Computed values

1. HfO2 in Pca21, Ti migration by the interstitial mechanism, path: the lowest for long-range travel along one line, charge +2: r2SCAN (remark: depends on the cell's size; a change of spin could lower the barrier; the supercell may bias an open shell's anisotropy; not checked against measurements) slope of the migration barrier with tensile biaxial strain in the (001) plane -20 meV/%, slope of the migration barrier with tensile strain under uniaxial stress along [100] -10 meV/%